Calculations on W replacing Ga in luzonite Ga3AlAs4 (space group P-43m) (ordered compound, μ_i set to the pure elements) with HSE (remark: a hybrid suits this metal reservoir poorly; not checked against measurements) yield a defect formation energy with E_F halfway between the VBM and CBM of 3.64 eV, an equilibrium charge state for a mid-gap Fermi level of 1 e, a ΔE_f(q = +1) with the Fermi energy at the VBM of 2.80 eV, a ΔE_f(q = 0) with the Fermi energy at the VBM of 3.78 eV and a ΔE_f(q = -1) with the Fermi energy at the VBM of 5.36 eV.
Calculations on the reaction TiCpCl3(g) + 7 SiH3Cl(g) → TiSi2(s) + 5 SiCl2(g) + 5/2 C2H2(g) + 21/2 H2(g) with ωB97M(2) with measured sublimation enthalpies and rev-vdW-DF2's formation energy of the solid (remark: the same calculation in ωB97M-V missed its lab check) yield a ΔH_r at 298 K of 12.14 eV.
Calculations on interstitial V in amorphous W36Si14N50 (initially placed in the largest voids and relaxed, averaged over sites) with r²SCAN (remark: a learned potential made the glass) yield a net atomic charge of V from Bader analysis, saddle point of the easiest hop of 1.44 e, an atomic volume of V from Bader analysis, saddle point of the easiest hop of 11.1 Å³, a magnetic moment on V at the transition state for the lowest-energy-barrier hop of 1.60 μB and a V nearest-neighbor distance in the transition state of the easiest hop of 1.96 angstrom.
Calculations on an N vacancy near the interface of Si3N4 on Si(111) (1.2 Å into the amorphous Si3N4 from interface 1, at a site bonded to 3 Si, Fermi level at the VBM of Si, against N2 molecules) with r²SCAN (remark: one site in one model; the defect moves or rebonds away from this site; not checked against measurements) yield a formation energy (q = +1) of 2.85 eV.